Computed values

According to HSE06, Ni_i in wurtzite GaN (charge +2, spin 1, about C3v symmetry, nucleus: Ga with 4 N at 1.94 to 1.99 Å, 3.79 Å from the atom with the most spin, mean of 3 alike) (remark: the isotropic part lacks core polarization) has an isotropic ⁶⁹Ga hyperfine coupling a of -0.48 MHz and an axial ⁶⁹Ga hyperfine coupling b (A∥ = a + 2b) of 0.69 MHz.